First-principles data

## α-cristobalite SiO2(101) with 4.9 Si-CH3 per nm², surface C atom (bonded to 3 H, and to O of the adsorbate; 3.1 Å above the adsorbate-free surface's top heavy atom) beside reacted RuO4 (turned into CH3O4Ru (with CH3 from the slab, on Si)), coverage 0.61 per nm²
HSE06 ΔSCF on r²SCAN+rVV10 geometries results
remark: its lab check passed, but had no case like this; other products may be lower
C 1s core-level binding energy (CLBE, from the surface's pre-adsorption vacuum level, aligned to one measured peak): 291.97 eV

## reaction Ti(C6H6)2(g) + 2 SiH4(g) → TiSi2(s) + C6H6(g) + 3 C2H4(g) + H2(g)
optB88-vdW//rev-vdW-DF2 results
remark: this method missed its lab check, putting depositions too far uphill
reaction energy from total electronic energies: -0.98 eV
reaction free energy at 200 °C with each gas at 1 bar: -2.13 eV
reaction free energy at 300 °C with each gas at 1 bar: -2.44 eV
reaction free energy at 400 °C with each gas at 1 bar: -2.74 eV

## the reaction HCOOH* → COOH* + H* on Rh(111) precovered with 1.3 hfac per nm², 1.57 nm² cell, hfac: hexafluoroacetylacetonate
optB88-vdW//rev-vdW-DF2 results
remark: the same calculation in rev-vdW-DF2 missed its lab check on clean surfaces' barriers; the clean surface's value is doubtful; the clean surface's cell may differ in width
transition-state energy relative to that on the clean surface, both referenced to the gas phase: -0.15 eV

## a-GaZnO (Ga:Zn = 5:1), O atom (bonded to 3 Ga; 3.46 Å from the defect) at an O vacancy holding one H (charge +1; as H on metal; the missing O was bonded to 3 Ga; nearest metals Ga at 1.7 Å, Ga at 1.8 Å, Ga at 2.6 Å, Ga at 3.3 Å and Ga at 3.4 Å)
LAK on r²SCAN geometries results
remark: such values missed their lab check; a learned potential made the glass; includes a lasting rearrangement of the glass
C_Q(¹⁷O): 4.02 MHz